Calculated properties

rev-vdW-DF2 gives Pd5SnTe2 (I4/mmm) a heat of formation of -0.42 eV atom⁻¹. PET-OMAD-S (machine-learned potential) gives Zr3MoSe2Te6 (P2/m, monoclinic) (remark: doubtful: it includes the strain energy of another functional's geometry) a heat of formation of -0.77 eV atom⁻¹.